PBEsol predicts that a (010) film of Ni2 Pt1 (ca. 11 Å thick, outermost nickel exchanged for iron) has a work function φ of 5.2 eV. BEEF-vdW predicts that the (11-20) surface of SrCa2Mg2Ga2 [R-3m] (9.7 Å film) has a work function φ of 3.4 eV. HSE06 predicts that the (001) surface of CoRuP2 [P21/m] (5.8 Å film) has a work function φ of 5.5 eV. r²SCAN predicts that the (010) face of monoclinic Ca3 Pd4 Sn2 [C2/m] (thickness t = 6.8 Å) has a work function φ of 3.6 eV. optB88-vdW gives the (11-20) surface of Ni2CuAl4 [R-3m] (10.1 Å film) a work function φ of 4.5 eV. HSE06 predicts that the (11-20) face of rhombohedral ordered LaIn0.25Ga0.75 [R-3m] (thickness t = 13.3 Å) (remark: doubtful: the cell's symmetry or starting geometry may have kept it from a lower structure) has a work function φ of 3.1 eV. LDA predicts that a (0001) film of Co3Zn2Ge2 (about 13 Å thick (on the ordered crystal's own axes), with Cd for the outermost Zn) has a work function φ of 3.8 eV. HSEsol+SOC gives the (100) face of tetragonal Ba1 In2 Ir1 Pd1 [P4/nmm] (thickness t = 7.0 Å) a work function φ of 3.6 eV. HSE06 gives the (010) face of monoclinic Cu1 P4 [P2_1/c] (thickness t = 7.3 Å) a work function φ of 5.3 eV. WC gives the (11-20) face of hexagonal Co1 Mo1 Ru2 [P-6m2] (thickness t = 5.4 Å) (remark: doubtful) a work function φ of 4.1 eV. LDA gives the (001) face of tetragonal Ge1 Ti1 V1 [I4/mmm] (thickness t = 13.8 Å) a work function φ of 3.8 eV. r2SCAN+D3(BJ) gives the (110) face of orthorhombic Au3 Mg8 Sn2 [Cmmm] (thickness t = 7.6 Å) a work function φ of 3.7 eV. HSE06 predicts that the (100) face of tetragonal Co1 Fe1 Ni1 Pt1 [I-4m2] (thickness t = 5.5 Å) has a work function φ of 4.5 eV. r²SCAN gives the (100) surface of CePdAl3 [I4mm] (10.6 Å film) a work function φ of 4.1 eV. PBEsol predicts that the (100) face of tetragonal Co1 Fe1 Mn1 Ni1 [I-4m2] (thickness t = 3.5 Å) has a work function φ of 4.7 eV. LDA predicts that the (110) face of Heusler VRu2Ga (thickness t = 8.4 Å) has a work function φ of 4.9 eV. r²SCAN gives the (11-20) face of trigonal Ag1 Al6 Cu2 Ni1 [P3m1] (thickness t = 8.3 Å) a work function φ of 4.7 eV. LDA gives the (110) face of monoclinic Te4 Ti3 [C2/m] (thickness t = 3.6 Å) a work function φ of 4.4 eV. HSE06 gives the (110) surface of Ir3PtGa4 [P4/mmm] (6.2 Å film) a work function φ of 4.8 eV. PBEsol predicts that a (100) film of PdAg4Sn (about 9 Å thick (on the ordered crystal's own axes), with Au for the outermost Ag) has a work function φ of 5.0 eV. r2SCAN+SOC gives the (10-10) face of rhombohedral Hf1 P2 Sc1 [R-3m] (thickness t = 5.3 Å) a work function φ of 4.2 eV. HSE06 predicts that the (010) surface of UMoC2 [Pnma] (7.9 Å film) has a work function φ of 3.3 eV. r²SCAN predicts that a (11-20) film of Co2NiSi3 (about 8 Å thick ({110} on the underlying cubic axes), with Ir for the outermost Co) has a work function φ of 4.8 eV. rMS-RPBEl gives the (110) face of orthorhombic Ag2 Cu3 Pt1 [Pmmm] (thickness t = 6.6 Å) a work function φ of 4.6 eV.